Calculated properties

MgHfN2 (I41/amd) was studied in HSE06 hybrid DFT, where its volume equals 11 Å³/atom. Within r2SCAN meta-GGA, CeMgOs2B8 (Amm2) is found to have a net magnetic moment of 0.0 μB/atom. Within r2SCAN meta-GGA, HfNiP (Pnma) is found to have a formation energy of -1.1 eV/atom. Ta2BTe2 (R-3m) was studied in r2SCAN meta-GGA, where its volume equals 21 Å³/atom. Ni3AgAs2Se2 (P-3m1) (NM calculation) was studied in r2SCAN meta-GGA, where its formation energy equals -0.2 eV/atom. Within r2SCAN+rVV10, BaHgO2 (R-3m) is found to have a calculated band gap of 2.9 eV. LaScBr3Cl3 (R3) was studied in DFT (PBE), where its volume equals 39 Å³/atom. Within r2SCAN meta-GGA, YCo3B2 (P6/mmm) (NM calculation) is found to have a density of 7.45 g/cm³, a cohesive energy of 5.50 eV/atom and a states at Fermi level of 0.55 per eV per atom. molybdomenite (PbSeO3) was studied in DD-r2SCANH with spin-orbit coupling, where its excess of the least direct gap over the band gap by DD-r2SCANH equals 0.00 eV. Within HSE06 hybrid DFT, Ga4As2O9 (P321) is found to have a calculated band gap of 5.2 eV. Within r2SCAN meta-GGA, Eu2HF3 (Pn-3m) is found to have a volume of 16 Å³/atom. Within r2SCAN meta-GGA, Sr3IrCl3 (Pm-3m) is found to have a net magnetic moment of 0.0 μB/atom. Within r2SCAN meta-GGA, Na2ZnCo2O5 (P-3) is found to have a formation energy of -1.5 eV/atom. Within r2SCAN+U, LiV2O4 (C2/m) is found to have a largest atomic moment of 1.33 μB, a magnetisation of 0.48 T and a lead of parallel spins over the best other order of 25 meV per magnetic atom. VS (Cmcm) was studied in r2SCAN meta-GGA, where its largest atomic moment equals 2.23 μB, its magnetisation equals 0.00 T and its lead of parallel spins over the best other order equals -344.1 meV per magnetic atom. Within r2SCAN meta-GGA, RbCo2Ni2As2 (R-3m) is found to have a bulk modulus of 69 GPa. Within r2SCAN meta-GGA, Tm2Tc2O7 (Fd-3m) (remark: 4f moments left out) is found to have a net magnetic moment of 0.0 μB/atom. CsMoI4 (C2/m) was studied in r2SCAN+rVV10, where its largest atomic moment equals 2.20 μB, its magnetisation equals 0.00 T and its lead of parallel spins over the best other order equals -157 meV per magnetic atom. Within r2SCAN+rVV10, RbCuZrS3 (P21/m) is found to have a density of 4.02 g/cm³, an energy above competing phases of 21 meV/atom and a cohesive energy of 4.85 eV/atom. Within r2SCAN meta-GGA, AcPaO4 (P4/mmm) is found to have a net magnetic moment of 0.0 μB/atom. TlOs(SO4)2 (C2/m) was studied in r2SCAN meta-GGA, where its density equals 5.61 g/cm³, its energy above competing phases equals 39 meV/atom and its cohesive energy equals 4.42 eV/atom. MgPH2Br (Pmm2) was studied in G₀W₀@r2SCAN, where its calculated excess of the least direct gap over the band gap by G0W0, before the exciton equals 0.00 eV. Fe3CrO6 (R3) (transition: Curie) was studied in r2SCAN meta-GGA, where its energy of disordered spins above the order equals 120 meV per spin, its share of their size that disordered spins keep equals 102 % and its change of pressure as the spins disorder equals 2.2 GPa. Ta3C2 (P63/mmc) was studied in r2SCAN meta-GGA, where its formation energy equals -0.7 eV/atom.